Simulation summary

HfNb2CrC4 (C2/m)
functional: hybrid DFT (HSE06)
density of states within about 0.2 eV of the Fermi level: 0.159 states/eV per atom
spin polarisation near the Fermi level: -43.24 %
largest spin moment on one atom: 2.578 μB